## orthorhombic ordered PbS₀.₄Se₀.₆ (space group Immm), (100) face, 8.5 Å thick film
r2SCAN results
calculated minimum vertical band gap: 1.509 eV

## HfZr7Si8 (space group Cm)
optB88-vdW results
remark: doubtful: it includes the strain energy of another functional's geometry
E_mix (ref. HfSi and ZrSi, both Pnma): 0.115 meV atom⁻¹

## orthorhombic ZnSnPSb (space group I2₁2₁2₁), point defect C_{P}, 1-in-8 replacement
r2SCAN results
substitution energy E_sub: 2.99 eV

## rhombohedral potassium gadolinium sulfide KGdS₂ (space group R3̄m)
r²SCAN+SOC results
remark: doubtful
largest on-site spin moment: 6.739 μ_B
maximum absolute local orbital moment: 0.001 μ_B

## melilite-type Ba₂CoSi₂O₇, point defect Sr_{Ba}, doped with 12.5% strontium
HSE06 results
a-axis lattice constant: 8.213 Å
unit cell dimension c: 5.386 Å
average distance from the impurity site to the 8 nearest atoms: 2.710 Å
change in average atomic volume: -1.144 %

## rhombohedral magnesium vanadium nitride MgVN₂ (space group R3̄m), (112̄0) face, 7.2 Å thick film
SCAN+rVV10 results
remark: doubtful: it includes the strain energy of another functional's geometry
surface energy per unit area: 2.44 J/m²

## In2AlN3 (space group P-3m1), (11-20) surface, 7.9 Å film
LDA results
remark: doubtful: it includes the strain energy of another functional's geometry
surface energy per unit area: 1.91 J/m²

## monoclinic CdFeGe₂O₆ (space group C2/c)
r2SCAN results
volumetric mass density: 5.641 g cm⁻³
⟨dNN⟩: 1.837 Å
a-axis lattice constant: 10.05 Å
cell length b: 9.191 Å
unit cell dimension c: 5.342 Å
lattice angle β of the conventional cell: 102.2 degrees

## orthorhombic mercury zinc sulfide HgZn₂S₃ (space group Imm2), (100) face, 7.8 Å thick film
r2SCAN results
surface energy per unit area: 0.40 J/m²

## hexagonal Ca-Pd-Bi compound Ca₆PdBi₂ (space group P6̄2m), (101̄0) face, 7.2 Å thick film
optB88-vdW results
E_vac − EF: 3.14 eV

## Cd7S2Se3Te2 (space group Cm), Cl substituting for Te (site 1 of 2), 1 in 6
PET-MAD-S 1.6 (machine-learned potential) results
substitution energy E_sub: -0.61 eV

## tetragonal rubidium lithium tungsten oxide RbLiWO₄ (space group I4̄), (100) face, 14.4 Å thick film
PBEsol results
surface energy per unit area: 0.28 J/m²

## orthorhombic Ti-Cu-Al compound TiCuAl₆ (space group Cmmm), point defect Cu_{Ti} (q = 0), relative to the pure elements, supercell of 32 atoms
r2SCAN results
formation energy E_f: 1.80 eV

## ferroelectric LiTaO₃ (space group R3c), point defect Si_{O}, 1-in-24 replacement
HSE06 results
remark: doubtful: a label or description may not fit the structure that was computed
average distance from the impurity site to the 4 nearest atoms: 2.247 Å

## rhombohedral Zr-V-W compound Zr₂V₃W (space group R3̄m)
MACE-MPA-0 (machine-learned potential) results
stiffness matrix element C44: 44.77 GPa
Poisson's ratio (Voigt–Reuss–Hill average): 0.348

## monoclinic CsC₂N₅ (space group C2/c), point defect Al_{C} (2-fold site), 1-in-8 replacement
HSE06 results
calculated largest gap near EF: 2.229 eV
calculated gap between the highest occupied and lowest unoccupied levels: 2.229 eV
total magnetization of the cell: 1 μ_B
largest on-site spin moment: 0.578 μ_B

## cubic palladium phosphide Pd₂P (space group Fm3̄m), (111) face, 9.8 Å thick film
BEEF-vdW results
remark: doubtful: it includes the strain energy of another functional's geometry
surface energy per unit area: 0.74 J/m²

## GaAlNAs (space group P2221), (110) surface, 10.7 Å film
HSE06 results
calculated bandgap: 0.72 eV

## monoclinic indium aluminum antimonide InAl₂Sb₃ (space group Cc), (010) face, 13.3 Å thick film
HSE06 results
E_vac − E_VBM: 5.11 eV

## Fe11Co (space group P-6m2), Ga substituting for Fe (site 1 of 6), 9.09% Ga
r2SCAN results
D(E) averaged from about 0.4 eV below to about 0.4 eV above EF: 0.977 states/eV per atom
spin polarisation near the Fermi level: -67.53 %
largest on-site spin moment: 2.611 μ_B

## tetragonal Y-Pd-Ga compound Y₂PdGa (space group P4/mmm), (110) face, 4.9 Å thick film
r2SCAN results
E_vac − EF: 3.39 eV

## LaCoC2 (space group Cc), (010) surface, 13.5 Å film
WC results
E_vac − E_CBM: 2.94 eV

## TiV2Mo (space group F-43m), Ag substituting for Mo, 25% Ag
LDA results
D(E) averaged from about 0.4 eV below to about 0.4 eV above EF: 1.370 states/eV per atom

## orthorhombic calcium rhodium nickel boride Ca₂Rh₄NiB₄ (space group Fmmm)
r2SCAN results
a-axis lattice constant: 5.483 Å
cell length b: 9.315 Å
unit cell dimension c: 11.22 Å